{"formula": "GaLuCO", "sg": "#166", "xc": "DFT-r2SCAN", "lowest optical-branch frequency at the BZ center (negative for an imaginary mode) [cm-1]": 67.54}
{"formula": "SrPd2Ga", "sg": "R-3m", "xc": "DFT-r2SCAN", "average DOS within approximately ±0.2 eV of the Fermi level [states/eV per atom]": 0.434, "Fermi velocity averaged over the Fermi surface [10⁵ m/s]": 6.669, "Drude plasma energy ħω_p averaged over directions [eV]": 5.906, "ab-plane unscreened plasma frequency [eV]": 6.946, "Drude ħω_p (c-axis component) [eV]": 2.852, "product of resistivity and electron mean free path, averaged over directions [10⁻¹⁶ Ω m²]": 12.07}